Crystal, Space group, Theory, Result
ZnI2, P1, r2SCAN+rVV10, energy relative to the most stable decomposition products 31 meV per atom
tetragonal LiMg4RhF12, "I41md, No. 109", DFT (r2SCAN), energy relative to the most stable decomposition products 18 meV per atom
HfTiNbSnB5, P-6m2, DFT (r2SCAN), energy relative to the most stable decomposition products 81 meV per atom; D(EF) 0.22 per eV per atom
MgZnAl4As4Te2, Pmc21, DFT (r2SCAN), energy relative to the most stable decomposition products 61 meV per atom